Calculated properties

According to r2SCAN, Ta2O5 in Cmmm (remark: doubtful: it includes the strain energy of another functional's geometry) has an energy relative to the I4/mmm structure of -162.8 meV/atom.
According to PBE, α-quartz SiO2 has an energy relative to the I4/mmm structure of -7.43 meV/atom.